compound & space group & method & CIELAB lightness & a* (CIELAB colour) & CIELAB b* & CIELAB chroma C* \\
\hline
TaNbV2Ni2 & Amm2, #38 & DFT (r2SCAN) & 82 & 1 & 0.00 & 1 \\